Computed values

Q: What does PBEsol on r²SCAN geometries give for Nb on V's site in V2AlC (P63/mmc) (remark: not checked against measurements)?
A: The defect formation energy of dissolved Nb, chemical potentials fixed by bulk Nb and bulk V is 0.32 eV.

Q: What does r²SCAN+rVV10 give for Hf0.5Zr0.5O2 (polar orthorhombic, No. 29) doped with La on 3.12% of cation sites and H on 1.56% of anion sites (stress-free, one quasi-random Zr16Hf15LaO63H cell, single domain, axis 1 the long one and 3 along the polarization as counted from fluorite) (remark: not checked against measurements)?
A: The stiffness tensor element c44 is 91 GPa, the stiffness tensor element c55 is 90 GPa and the stiffness tensor element c66 is 127 GPa.

Task: estimate the DD-PBE0 on HSE06 geometries result for C on O's site next to Mg on Ga's site in beta-Ga2O3 (C2/m) (charge 0, spin 1/2, on the O site with 3 Ga at a mean 1.91 Å and the Ga site with 6 O at a mean 2.00 Å, about C1 symmetry, nucleus: C with 1 O at 1.42 Å and 2 Ga at 1.93 to 2.02 Å, part of the defect and with the most spin).
Answer: isotropic ¹³C hyperfine coupling constant 97.1 MHz, b(¹³C) (where A∥ = a + 2b) 66.6 MHz and spin-up minus spin-down electron count in the atom's Voronoi cell 0.713 electrons

Q: What does r²SCAN+rVV10 on rescaled r²SCAN geometries give for a S interstitial defect (S_i) in Ta (#229) (under 1 bar of S2, if no compound forms) (remark: not checked against measurements; beyond the dilute limit, so only a formal value)?
A: The base-10 logarithm of the solid solubility of sulfur at 100 °C in atoms per matrix atom is 10.9, the base-10 logarithm of the solid solubility of sulfur at 400 °C in atoms per matrix atom is 3.9 and the base-10 logarithm of the solid solubility of sulfur at 800 °C in atoms per matrix atom is 0.7.

Task: estimate the RPBE at r²SCAN's lattice result for O on C's site next to Sn on C's site in C (Fd-3m) (charge 0, Cs symmetry, atom: the defect's O, with 2 C and 1 Sn as neighbours).
Answer: highest single-atom vibrational wavenumber with all other atoms frozen 888 cm-1

Task: estimate the HSE06 ΔSCF on r²SCAN geometries result for As on Te's site next to As on Te's site in zinc-blende CdTe (F-43m) (charge +2, atom: Cd with 1 As at 2.63 Å and 3 Te at 2.73 to 3.23 Å, 2.6 Å from the defect) (remark: such values missed their lab check, which had only other elements).
Answer: Cd 3d core-level shift relative to the perfect crystal 0.68 eV

Q: What does RPBE give for one Pd atom adsorbed on θ-TaN(0001) with NH occupying every site of the next N layer (unreacted with the surface) (remark: the same calculation in r2SCAN+rVV10 missed its lab check; an idealized termination)?
A: The binding energy relative to the free atom (positive = bound) is 0.34 eV.

Task: estimate the r²SCAN+rVV10 result for one N2 molecule in non-crystalline Al3O3N (at one cell's bottleneck, in a ring of 6 Al, 1 N and 5 O atoms, centred 0.91 Å from the nearest atom of the undisturbed glass, closest contact N to Al 2.17 Å) (remark: a learned potential made the glass; bonds of the glass change; for the intact gas, which may also react with the glass).
Answer: diffusion jump length λ 3.6 Å, maximum net displacement of a glass atom in the jump over the barrier 0.9 Å, diffusion barrier of that individual hop from its less stable site, with coarser settings 1.31 eV and energy barrier for that single jump from its lower-energy side at coarser settings 2.46 eV

Q: What does PBEsol on HSE06 geometries give for Li on Zn's site next to Li on Zn's site in wurtzite ZnO (P63mc) (charge -1, spin 1/2, about C1 symmetry, nucleus: Zn with 4 O at 1.95 to 1.98 Å, 1.98 Å from the atom with the most spin)?
A: The CQ(⁶⁷Zn) is 8.10 MHz and the spin-up minus spin-down electron count in the atom's Voronoi cell is 0.016 electrons.

Task: estimate the HSE result for the N-O pair (N_O–O_N) in sinoite (Si2N2O) (in its lowest form at each charge) (remark: the supercell may bias an open shell's anisotropy; not checked against measurements).
Answer: lowest of the three principal elastic dipole components, charge +1, Fermi level pinned to the VBM (positive = lattice dilation) -4.0 eV, elastic dipole tensor, middle principal component, q = +1, EF at VBM, positive if the defect expands the lattice -1.8 eV and maximum principal elastic dipole, charge +1, EF − E_VBM = 0 (positive for expansion) 1.8 eV

Task: estimate the r²SCAN+rVV10 result for Nb6 cluster on Rh(111) (lowest form found, unreacted with the surface) (remark: this method missed its lab check; the program warned about an electronic state; the slab's magnetism may be an artefact).
Answer: energy cost of splitting off one atom as an isolated adatom -0.23 eV

Task: estimate the HSE06 ΔSCF result for an O atom (bonded to 3 Hf at 1.99 to 2.61 Å and 1 Ag at 2.35 Å; bonded to the added Ag; 1.2 Å into the amorphous HfO2 from the interface) at interstitial Ag (charge +1; 0.5 Å into the amorphous In3GaZn2O8 from the interface) in a stack of bilayer of a-HfO2 on top of a-In3GaZn2O8 (remark: atoms' shifts narrowly missed their lab check; one small model of the interface; includes a wider rearrangement of the stack; atoms move off their sites).
Answer: O 1s XPS peak shift toward higher binding energy from the average position inside the amorphous HfO2 before the defect is introduced 0.16 eV

Q: What does r²SCAN give for Nb-substituted α-Ga2O3 (R-3c) ([Nb] = 2.6×10²¹ cm⁻³, 6.25% of Ga sites) (periodic array of neutral dopants, at the undoped r2SCAN lattice) (remark: not checked against measurements)?
A: The mean lattice strain Δa/a on cell relaxation is 0.717 %, the relative change in lattice parameter c on relaxing the cell is 0.732 %, the eigenstrain perpendicular to the c axis is 0.710 %, the dopant-induced linear strain normalized to dopant density is 2.77 Å³ and the calculated band gap change due to dopant-induced lattice strain alone is -0.241 eV.

Q: What does r²SCAN give for C on Si's site next to a vacancy of N in beta-Si3N4 (P63/m) (on the N site with 3 Si neighbours at a mean 1.73 Å, net spin 1 μB at charge 0 and 0 μB at charge -1, in a metastable form at charge -1) (remark: such energies were too low in their lab check)?
A: The Eem^vert (e⁻ capture, initial q = 0) is 0.43 eV, the vertical excitation energy from the defect level to the CBM, initial charge state -1 is 3.26 eV, the Eem for hole capture at q = -1 (vertical, if radiative) is 1.73 eV and the vertical excitation energy from the VBM to the defect level, initial charge state 0 is 4.56 eV.

Q: What does B2GP-PLYP-D3(BJ)//ωB97X-D3(BJ) give for the gas-phase dissociative ionization e⁻ + GeCl2(NMe2)2 → GeCl2(NMe2) + NMe2⁺ (rearranged) + 2 e⁻ (remark: not checked against measurements)?
A: The thermochemical threshold at 0 K is 8.80 eV.

Task: estimate the ωB97M-V/SMD//B3LYP-D4 result for the second transition structure along the aqueous pathway for NH3-facilitated Si–Ge scission by water in SiGe modeled as a SiH2(OH)-GeH3 cluster (3 further explicit waters, etchant at 1 mol/L, associative path; at this point: Si-Ge breaks).
Answer: bond order (Wiberg) of the Si–Ge linkage to the departing fragment 0.39, IAO-derived charge of the silicon center 1.23 e and IAO atomic charge on the departing Ge atom -0.24 e

Task: estimate the r²SCAN on HSE06 geometries result for N on O's site next to interstitial H in hexagonal La2O3 (P-3m1) (charge -1, spin 1/2, on the O site with 6 La at a mean 2.73 Å, about C3v symmetry, nucleus: N with 1 H at 1.05 Å and 6 La at 2.67 to 2.83 Å, part of the defect, 1.05 Å from the atom with the most spin) (remark: this charge is never the stable one; in a test radical the isotropic part was over 25% off the all-electron value).
Answer: ¹⁴N isotropic hyperfine coupling constant 4.03 MHz and ¹⁴N anisotropic hyperfine constant b (A∥ = a + 2b) 1.86 MHz

Q: What does PBEsol ΔSCF on r²SCAN+rVV10 geometries give for a surface Si atom (bonded to H and 2 Si, and to P of the adsorbate; 1.5 Å below the adsorbate-free surface's top heavy atom) beside reacted PCl3 (split into Cl2P (on Si) and Cl (on Si)) on Si(100)-(2×1):H,OH with one of each on every dimer and all OH along the same edge of the row (coverage 0.85 per nm²) (remark: its lab check passed, but had no case like this; the surface is metastable, as it has a lower form; other products may be lower)?
A: The Si 2p3/2 BE (vs. E_vac of the adsorbate-free surface, one-point calibration to experiment) is 104.11 eV and the Si 2p3/2 BE shift from the substrate signal is 0.40 eV.

Task: estimate the LAK on r²SCAN geometries result for an O atom (bonded to 1 In, 1 Ga and 2 Zn; 3.23 Å from the defect) at an O vacancy with one H 2.6 Å away (charge -1; as H on metal; the missing O was bonded to 1 In, 1 Ga and 1 Zn; the metals nearest to the vacant site are In at 1.5 Å, Ga at 1.6 Å, Ga at 2.6 Å, Ga at 3.5 Å and Ga at 3.6 Å) in amorphous InGaZnO4 (remark: such values missed their lab check; a learned potential made the glass; the structure isn't a minimum in HSE06; metals trap two of the electrons, and in HSE06 such forms are almost never as stable as charge +1).
Answer: ¹⁷O quadrupolar coupling constant C_Q -2.33 MHz

Q: What does G0W0@ωB97X-D3(BJ)//ωB97X-D3(BJ) give for gaseous MoCp2(OMe) (name: bis(cyclopentadienyl)(methoxo)molybdenum) (remark: not checked against measurements)?
A: The IE of occupied level 13, numbered from the top with degenerate levels merged is 12.5 eV, the IE of occupied level 14, numbered from the top with degenerate levels merged is 13.1 eV, the IE of occupied level 15, numbered from the top with degenerate levels merged is 13.5 eV, the IE of occupied level 16, numbered from the top with degenerate levels merged is 13.9 eV, the IE of occupied level 17, numbered from the top with degenerate levels merged is 13.9 eV and the IE of occupied level 18, numbered from the top with degenerate levels merged is 14.0 eV.

Task: estimate the PBEsol on HSE06 geometries result for the Y-Y pair (Y_Al–Y_Al) in 2H-AlN (charge -1, spin 1/2, about Cs symmetry, nucleus: Al with 4 N at 1.82 to 1.91 Å, 3.13 Å from the atom with the most spin, mean of 2 alike) (remark: the isotropic part lacks core polarization).
Answer: isotropic ²⁷Al HFCC 30.1 MHz and ²⁷Al dipolar hyperfine coupling b (A∥ = a_iso + 2b) 0.70 MHz

Q: What does HSE06 ΔSCF on r²SCAN+rVV10 geometries give for a surface As atom (bonded to 2 Ga and As; 1.0 Å above the adsorbate-free surface's top heavy atom) beside reacted SF6 (split into F3S (with no bond to the surface) and 3 × F (on Ga)) on clean (110) surface of GaAs (coverage 0.74 per nm²) (remark: its lab check passed, but had no case like this; other products may be lower)?
A: The As 3d5/2 BE shift from the substrate signal is 0.33 eV.

Q: What does r²SCAN-D4/SMD//B3LYP-D4 give for aqueous Si-O scission with HF2⁻ as the etching species (SiF3-OSiH3 cluster for SiO2) (no further explicit waters, etchant at 1 mol/L, associative path) (remark: this method missed its lab check; the change with temperature is unreliable; with so few waters the barrier may be far off)?
A: The log10 of the pseudo-first-order Eyring rate constant per bond in s⁻¹ at 80 °C and 1 mol/L etchant is 4.6.

Task: estimate the r²SCAN+rVV10//rev-vdW-DF2 result for decomposition of surface-bound W(cyclo-CCHCHCHCHCH)(C6H6) to adsorbed W(C6H6) and adsorbed cyclo-CCHCHCHCHCH on tungsten (110) (remark: this method puts whole depositions too far uphill; an adsorbate's ring lies on the surface, and has nearly left its metal).
Answer: reaction energy E_rxn, non-interacting separate adsorbates 0.24 eV